formula, system, functional, remark, result
bare Ru(0001) surface, "reaction aniline → NHPh* + H* (by N-H scission), A = 1.01 nm² per cell", RPBE//r²SCAN+rVV10, not checked against measurements, "reaction energy (from the separated reactants to the adsorbed products, with the surface annealed) -0.82 eV"
dissociation step Mo(NH)(CO)4(ad) → Mo(CO)4(ad) + NH(ad) on β-Mo2N(001) with mixed Mo/N termination, -, rev-vdW-DF2, this method puts whole depositions too far uphill; a bond is so stretched that an adsorbate may be little more than its pieces; a ligand is bound by another atom than usual, reaction energy (each species adsorbed separately) -0.16 eV
amorphous SiBCN with 8 at.% H (Si28B24N54C8H10 model), "reaction B-C + H2O → B-OH + H-C of one molecule with one B-C bond, for one 1.59 Å bond between the attacked B (bound to 2 N, 1 C) and the leaving C (bound to 3 B, 1 Si, at 99°, 116° and 126° to the bond), selected for a low-energy transition state", r²SCAN+rVV10, this method missed its lab check on reaction energies; the glass is a bond-switching model; this glass's gap and easiest reactions may be those of defects, "reaction energy (from the free gas and the empty glass, negative if favourable) -1.86 eV"
cyclo[C(CH2CH3)(SiI)CHCHCHCH]* → cyclo[C(CH2CH3)(Si)CHCHCHCH]* + I* on Ni-terminated δ-Ni2Si(100) (axes b < a < c), -, r²SCAN+rVV10//rev-vdW-DF2, not checked against measurements, reaction energy (each species adsorbed separately) -1.14 eV
(0001)-oriented β-Si3N4 with a mixed surface termination of F (6.0 per nm²) and NH (6.0 per nm²), "etch step (*N)SiF3 + *Si-F → *N-*Si + SiF4(g), where the two that stay were already bonded before the step (SiF4 leaving, with a neighbour's F; once the site has reacted with 2 HF), surface area of 1.50 nm² per cell", RPBE//r²SCAN+rVV10, r2SCAN+rVV10 missed its lab check on desorption, reaction energy (to the separated products) 1.84 eV
decomposition of surface-bound CH3CH2CH3 to surface-bound CH3CH2CH2 and hydrogen adatom on Rh(211), -, optB88-vdW//rev-vdW-DF2, not checked against measurements, reaction energy (each species adsorbed separately) -0.20 eV
borophosphosilicate glass with three B and two P to 14 Si (modelled as Si28B6P4O75), "reaction P=O + NH3 → P(NH2)-OH of one molecule with one P=O bond, at one 1.45 Å bond picked as typical, with the attacked P bonded to O at 1.45, O at 1.56, O at 1.57 and O at 1.58 Å, and the double bond's O to 1 P", r²SCAN+rVV10, this method missed its lab check on reaction energies; the glass is a bond-switching model, "reaction energy (from the free gas and the empty glass, negative if favourable) 0.56 eV"
dissociation step *SiH2CH2CHCH2 → *CH2CHCH2 + *SiH2 on the (111) facet of NiSi terminated by both Ni and Si, -, rev-vdW-DF2, not checked against measurements, reaction energy (each species adsorbed separately) -0.49 eV
"H-covered 4H-SiC(000-1) with bilayer steps, apart from the reacting sites", "reaction SiCl2(g) → SiCl2* (addition to dangling bonds; the Si atom bridges the two sites) at an atom of a step's edge and the lower terrace's nearest (bare Si and bare C), A = 2.62 nm² per surface cell", HSE06-D3(BJ)//r²SCAN+rVV10, not checked against measurements, reaction energy (from the separated reactants to the product) -4.58 eV
reaction Ir(MeCp)(cod)* + O* → Ir(cod)* + cyclo[C(CH3)(O)CHCHCHCH]* on Ir(211), "cod: 1,5-cyclooctadiene", r²SCAN+rVV10//rev-vdW-DF2, this method puts whole depositions too far uphill, reaction energy (each species adsorbed separately) -0.75 eV
the reaction HCN* → CH* + N* on Si-terminated HfSi(210) (axes b < c < a), -, rev-vdW-DF2, not checked against measurements, reaction energy (each species adsorbed separately) -0.86 eV
Al(C2H5)I(a) → Al(C2H5)(a) + I(a) on the Al-terminated (110) face of Al3Ti, -, r²SCAN+rVV10//rev-vdW-DF2, this method puts whole depositions too far uphill, reaction energy (each species adsorbed separately) 0.13 eV
scission of surface-bound CCCCC into surface-bound CCCC and a carbon adatom on the Al/Rh termination of RhAl(110), -, r²SCAN+rVV10//rev-vdW-DF2, not checked against measurements, reaction energy (each species adsorbed separately) 0.80 eV
"2×1-reconstructed Si(001) with a single atomic layer of Ge at the surface, otherwise H-saturated", "reaction PHC(CH3)3* → PH2* + CH2C(CH3)2(g) (β-hydride elimination; the group's β H atom goes to the P atom that bore the alkyl) at the two atoms of one dimer (Ge-PHC(CH3)3 and Ge-H), A = 2.36 nm² per surface cell", ωB97M-V//r²SCAN+rVV10, not checked against measurements, "reaction energy (to the separated products) 1.20 eV; reaction energy (to the adsorbed products, before desorption) 0.96 eV; desorption energy of the gaseous product 0.24 eV"
clean Si(001) 2×1, "reaction GeH3Cl(g) → GeH3* + Cl* (dissociative adsorption; the two halves go to facing atoms of two dimer rows) at whichever two nearby dimer atoms give the lowest path (bare Si and bare Si), A = 2.36 nm² per surface cell", RPBE//r²SCAN+rVV10, "not checked against measurements; a state with two lone dangling bonds may have a lower, spin-polarized form", reaction energy (from the separated reactants to the product) -1.54 eV
the reaction SiBr3I* → SiBr2I* + Br* on Si-terminated ZrSi2(021) (axes c < a < b), -, optB88-vdW//rev-vdW-DF2, not checked against measurements, reaction energy (each species adsorbed separately) -1.58 eV
bare W(110) surface, "reaction AlCl3 → AlCl2* + Cl* at a full inhibitor layer of (dimethylamino)trimethylsilane (bound by SiMe3(NMe2) → SiC5H14N* + ½ H2; 2.0 per nm²), A = 1.48 nm² per cell", r²SCAN+rVV10, "not checked against measurements; other bonds change too; the inhibitors move aside, over an unknown barrier", reaction energy (from the separated reactants to the adsorbed products) -2.43 eV
SiHI(a) → SiH(a) + I(a) on the Si-terminated (111) face of CoSi2, -, RPBE//rev-vdW-DF2, not checked against measurements, reaction energy (each species adsorbed separately) -0.35 eV
reaction Si2* → 2 Si* on Si-terminated NiSi2(111), -, optB88-vdW//rev-vdW-DF2, not checked against measurements; an adsorbate's atoms are at most weakly bonded to each other, reaction energy (each species adsorbed separately) -0.94 eV
the reaction SiI3OH* → SiI3* + OH* on Si-terminated tetragonal WSi2(112), -, RPBE//rev-vdW-DF2, not checked against measurements, reaction energy (each species adsorbed separately) -1.29 eV
bare TiN(100), "reaction Hf(MeCp)2Me(OMe) → C14H19HfO* + H* (by C-H scission, with the H going to the surface's N; Hf(MeCp)2Me(OMe) = methoxo(methyl)bis(methylcyclopentadienyl)hafnium), 1.16 nm² cell", optB88-vdW//r²SCAN+rVV10, not checked against measurements, reaction energy (from the separated reactants to the adsorbed products) -0.42 eV
0.50 ML O/Mo(110) in the (2×1) phase (3-fold hollow sites), "reaction Hf(NMe2)4 → C8H23HfN4* + H* (by C-H scission, on the surface's metal atoms; Hf(NMe2)4 = tetrakis(dimethylamido)hafnium), A = 1.12 nm² per cell", optB88-vdW//r²SCAN+rVV10, not checked against measurements; other bonds change too, "reaction energy (from the separated reactants to the adsorbed products, with the surface annealed) -2.73 eV"
amorphous Al2O3 with 7.2×10¹⁴ OH/cm², "reaction butanal → C4H7O* + H* (as an enolate), A = 1.11 nm² per cell", r²SCAN+rVV10, not checked against measurements; one patch of a glass that a learned potential made; the slab has a lower form, "reaction energy (from the separated reactants to the adsorbed products, with the surface annealed) -0.52 eV"
bare Cu(111), "reaction MoO2Cl2 → MoO2Cl* + Cl* at a full inhibitor layer of acetic acid (bound by AcOH → C2H3O2* + ½ H2; 6.7 per nm²), 1.48 nm² cell", optB88-vdW//r²SCAN+rVV10, "not checked against measurements; the inhibitors move aside, over an unknown barrier", reaction energy (from the separated reactants to the adsorbed products) -0.79 eV